Simulation summary

ScPt2Ga in P4/mmm by LDA (remark: doubtful) => mean Fermi velocity 6.623 10⁵ m/s
Au₂BeGeO₄ in I-4, #82 by PBEsol => energy of formation -1.01 eV per atom
gamma-ZrH in P4₂/mmc, #131, biaxial ε∥ = -0.8%, (001) plane by PET-MAD-S 1.6 (machine-learned potential) (remark: without LO-TO splitting) => top optical phonon 1460 cm⁻¹
LiTaO2 in P63/mmc by PBEsol => bulk modulus 173 GPa
Co-Ni-Ag-Cu compound CoNiAgCu in Pmm2, #25 by EAM (force field) => shear modulus (Hill average) 33.80 GPa, Young's modulus (Hill average) 93.17 GPa, Poisson's ratio (Hill average) 0.378, longitudinal speed of sound in a polycrystal 4.336 km/s, transverse speed of sound in a polycrystal 1.919 km/s, elastic Debye temperature 273.7 K
iron cobalt aluminum silicide (Fe₂Co₄AlSi) in P4/nmm, #129, using the Fe₂Co₄AlGa cell parameters by PBEsol => net moment 1.32 μB per atom [lab value: Co2FeAl0.5Si0.5 (alloy, Heusler, Fm-3m): saturation moment per atom 1.38 μB (epitaxial film, SQUID magnetometry)]
titanium vanadium tin sulfide (TiVSn₂S₈) in P-3m1, #164, biaxial ε∥ = -1.2%, (0001) plane by LDA => net moment 0.08 μB per atom
magnesium vanadium bromide (MgVBr₆) in R-3, #148, biaxial ε∥ = +3%, (0001) plane by r2SCAN => density of states within about 0.2 eV of the Fermi level 0.542 states/eV per atom, spin polarisation near the Fermi level 99.51 %, largest spin moment on one atom 1.413 μB, energy relative to the unstrained cell 6.540 meV/atom, mean in-plane stress, positive in tension 1.223 GPa